amorphous InGaZnO4 (a-InGaZnO4), Zn atom (bonded to 5 O; 3.39 Å from the defect) at an O vacancy (charge +2; the missing O was bonded to 2 Ga and 1 Zn; nearest metals Ga at 2.3 Å, Zn at 2.6 Å, Ga at 3.0 Å, Ga at 3.4 Å and Zn at 3.4 Å)
functional: DFT (r2SCAN)
remark: such values missed their lab check; a learned potential made the glass
C_Q (e²qQ/h) of ⁶⁷Zn: -17.1 MHz
ηQ: 0.63